CaGa2ZrO6 (R32) | PBE0@PBE | computed smallest direct gap 6.105 eV
InAlN2 (Pmn21), lattice parameters set to GaAlN2 values | PBE | computed smallest direct gap 1.595 eV; vs lab value: Al0.5In0.5N (alloy, wurtzite, P63mc): optical gap 2.56 eV (film, sputtered on sapphire, degenerate n-type 10^20-10^21 cm-3, Burstein-Moss shifted)
Zn2Cd2Se3Te (P3m1) | PBE+D3(BJ) | computed smallest direct gap 0.611 eV
Cd2HgZnSe4 (Cm) | PBE (remark: doubtful: the gap is so narrow that the bands may be crossed or inverted) | computed smallest direct gap 0.103 eV